DFT results

Formula & Symmetry & Case & Method & Remark & Result & experimental value \\
\hline
Mo2B & I4/m & (100) surface & DFT (r2SCAN) & - & surface energy 3.31 J/m^2 & - \\
Nb$_{3}$C$_{2}$H & Immm, no. 71 & - & DFT (r2SCAN) & - & calculated bandgap 0.00 eV & - \\
Co$_{3}$Mn$_{7}$O$_{11}$ & P2$_{1}$, no. 4 & - & r²SCAN+U & - & mass density 4.76 g/cm3; energy relative to competing phases 95 meV atom⁻¹ & - \\
(11$\bar{1}$)-oriented ScSbTe$_{3}$ surface & C2/c, no. 15 & - & r²SCAN+rVV10 & - & surface energy 0.29 J/m^2 & - \\
Ag$_{2}$ZnO$_{2}$ & P4$_{1}$2$_{1}$2, no. 92 & - & DFT (r2SCAN) & - & calculated bandgap 0.53 eV & - \\
Mg$_{3}$N$_{2}$ (magnesium nitride) & Pbcn, no. 60 & - & hybrid DFT (HSE06) & - & calculated direct band gap 2.60 eV & Mg3N2 (anti-bixbyite, Ia-3): band gap = 2.8 eV \\
(211)-oriented Zn$_{2}$Ge$_{5}$N$_{8}$ surface & P$\bar{4}$2m, no. 111 & - & DFT (r2SCAN) & may be polar & surface energy 1.92 J/m^2 & - \\
MgZnGe & P4/nmm, no. 129 & - & DFT (r2SCAN) & - & net magnetization 0.00 μB per atom & - \\
1T-HfSe2 & P-3m1 & - & hybrid DFT (HSE06) & - & calculated bandgap 0.94 eV & band gap = 1.13 eV \\
BeSiP$_{2}$ & C222, no. 21 & - & DFT (r2SCAN) & - & net magnetization 0.00 μB per atom & - \\
La$_{13}$Bi$_{11}$O$_{24}$Se$_{12}$ & Amm2, no. 38 & - & r²SCAN with the gap of HSE06, with independent particles & - & 633 nm k value of the film 0.00; film refractive index at 633 nm 2.75 & - \\
(112)-oriented LiInSn$_{2}$ surface & P4/mmm, no. 123 & - & DFT (r2SCAN) & - & work function 3.98 eV & - \\
Li4B3C5 & Cmm2 & - & DFT (r2SCAN) & - & volume 7.3 Å^3/atom & - \\
(001)-oriented FeCoNi$_{2}$ surface & I4/mmm, no. 139 & - & DFT (r2SCAN) & - & surface energy 2.61 J/m^2 & - \\
Al$_{2}$TeSe$_{4}$ & I4/m, no. 87 & - & DD-r²SCANH with spin-orbit coupling & - & calculated bandgap 2.24 eV & - \\
YB$_{12}$ (yttrium dodecaboride) & Fm$\bar{3}$m, no. 225 & - & DFT (r2SCAN) & - & net magnetization 0.00 μB per atom & - \\
CoMn3N4 & C2/m & (201) surface & DFT (r2SCAN) & - & surface energy 1.34 J/m^2 & - \\
YTa$_{3}$O$_{9}$ & P2$_{1}$/m, no. 11 & - & DFT (r2SCAN) & - & ΔE$_{f}$ -3.31 eV/atom & - \\
ZnBe$_{2}$Te$_{3}$ & I$\bar{4}$m2, no. 119 & temperature: 300 & Boltzmann equation in PET-MAD, on a structure that the potential relaxed and DFT didn't & - & direction-averaged lattice thermal conductivity at room temperature from the phonon BTE with a machine-learning interatomic potential 23.49 W m-1 K-1; lattice thermal conductivity (LTC) along the highest-LTC direction, MLFF-based BTE, 300 K 26.21 W m-1 K-1; κ$_{L}$ along the lowest-κ direction at room temperature (MLIP, BTE) 18.06 W m-1 K-1; max/min LTC anisotropy at room temperature (MLIP-BTE) 1.45; isotropic average of κ$_{l}$ at room temperature in the absence of isotopic disorder (MLFF-based Boltzmann transport calculation) 26.09 W m-1 K-1; mean ratio of phonon linewidth to phonon frequency at room temperature from the Boltzmann equation with MLIP force constants 0.58 % & - \\
TlBi & R$\bar{3}$m, no. 166 & - & DFT (r2SCAN) & - & ΔE$_{f}$ 0.08 eV/atom & - \\
CsAu2In3 & P-3m1 & spin-orbit: if heavy & the Boltzmann equation for a metal (on r²SCAN's electron-phonon coupling, with PBEsol's spin-orbit correction) & - & phonon-limited electrical resistivity at room temperature (r2SCAN, including any spin-orbit correction) 36.49 μΩ·cm; phonon contribution to the resistivity at room temperature along the best-conducting axis 24.38 μΩ·cm; resistivity anisotropy ρ$_{max}$/ρ$_{min}$ 232.18; electron mean free path λ at room temperature (r2SCAN, with any SOC correction) 9.6 nm; Drude relaxation time at room temperature (r2SCAN, with any spin-orbit correction) 11.1 fs; r2SCAN resistivity of a square wire of width 8 nm at room temperature, including any spin-orbit correction 41.5 μΩ·cm & - \\
Mg$_{4}$W$_{3}$Mo$_{3}$O$_{16}$ & P3m1, no. 156 & - & DFT (r2SCAN) & - & mass density 6.93 g/cm3; energy relative to competing phases 17 meV atom⁻¹; cohesive energy E$_{c}$ 6.01 eV/atom & - \\
CsRhTe$_{2}$ & R$\bar{3}$m, no. 166 & - & r²SCAN+rVV10 & - & net magnetization 0.00 μB per atom & - \\
CdHfN2 & I-42d & - & r²SCAN+rVV10 & - & ΔE$_{f}$ -0.97 eV/atom & - \\
LiGaAlSiSb & R3m, no. 160 & - & DFT (r2SCAN) & - & volume 21.8 Å^3/atom & - \\
Ru7IrO16 & Immm & (100) surface & DFT (r2SCAN) & - & work function 5.66 eV & - \\
Ti$_{6}$O$_{11}$ & P1, no. 1 & - & r²SCAN+U & - & K$_{0}$ 193 GPa & - \\
Ho$_{2}$PdGe$_{6}$ & Amm2, no. 38 & - & DFT (r2SCAN) & - & hyperbolic bandwidth 0.00 eV; chroma 3; CIELAB L* 81; CIE a* 0.00; b* (yellowness/blueness) 3; minimum plasma frequency over polarization directions 2.48 eV & - \\
TaNiB & Pnma & - & DFT (r2SCAN) & - & net magnetization 0.00 μB per atom & - \\
Ag3SbTe4 & I-42m & temperature: 300, bands: hse06, doping: 20 & Boltzmann transport at a constant relaxation time (r²SCAN's bands fitted to HSE06's, with spin-orbit coupling) & - & S (p-type, 10²⁰ cm⁻³, 300 K, constant τ) 78 μV/K; hole conductivity effective mass m*$_{c}$ (p = 10²⁰ cm⁻³, T = 300 K) 0.46 m₀; complexity factor (p-type, 10²⁰ carriers/cm³, 300 K) 1.4; power factor S²σ at optimal hole doping at room temperature for a relaxation time of 10 fs 3.5 μW/(cm K²); best-axis power factor S²σ at optimal hole doping at room temperature for a relaxation time of 10 fs 3.7 μW/(cm K²); p-type PF_best/PF_worst at room temperature and the optimal doping for the best axis 1.1 & - \\
ScTaN$_{2}$ & P6$_{3}$/mmc, no. 194 & - & DFT (r2SCAN) & - & mass density 9.83 g/cm3; cohesive energy E$_{c}$ 7.26 eV/atom; D(E$_{F}$) 0.007 per eV per atom & - \\
(010)-oriented orthorhombic iron disulfide surface & - & spin polarization neglected & DFT (r2SCAN) & - & surface energy 1.39 J/m^2 & - \\